Simulation summary

O vacancy that has trapped two H in amorphous In–Ga–Zn oxide of composition In:Ga:Zn = 1:1:4, site average | hybrid DFT (HSE06) (remark: a learned potential made the glass; not checked against measurements) | min. single-hop barrier (2 metal-bound H → 1 metal-bound H + OH, charge 0) 1.57 eV | lowest barrier for a single H hop between metal atoms, charge state 0 0.76 eV
surface reaction SiH4_ads → SiH3_ads + H_ads on Mo(110) with 4.5 × 10¹⁴ cm⁻² of preadsorbed N(CH3)2, 1.12 nm² surface supercell | rev-vdW-DF2 (remark: this method missed its lab check on clean surfaces' barriers; the layer rearranges into a higher form than its reference, and a lower one may exist; an adsorbed state may be short-lived; it may split as it lands) | activation barrier relative to the adsorbed reactant 0.13 eV
bare Si(100), with buckled dimers (p(2×2)), surface Si atom (bonded to 3 Si, and to C of the adsorbate; 0.4 Å below the adsorbate-free surface's top heavy atom) beside intact adsorbed Co(CO)3(NO), coverage 0.85 per nm² | r²SCAN ΔSCF on r²SCAN+rVV10 geometries (remark: its lab check passed, but had no case like this) | Si 2p3/2 core ionization energy (relative to the vacuum level of the surface with no adsorbate, calibrated using one experimental peak) 104.58 eV | silicon 2p3/2 core-electron binding energy shift (ΔCEBE) from the same level in the substrate 0.33 eV | Si 2p3/2 core-level shift excluding final-state screening, relative to the same line of the substrate 0.33 eV | final-state term of ΔEB(Si 2p3/2) relative to the substrate peak 0.00 eV
CH4 on clean RuAl(110), molecular adsorption, coverage 1.00 nm⁻² | r²SCAN+rVV10 | shortest H-Ru bond length between adsorbate and surface 2.12 Å | largest C-H bond length change upon adsorption 0.028 Å